Computed values

* RbYTe2 (R3m): DFT-HSE06 theoretical smallest direct gap 2.774 eV
* Rh2BaGeP (I4mm): optB88-vdW energy of formation -0.90 eV/atom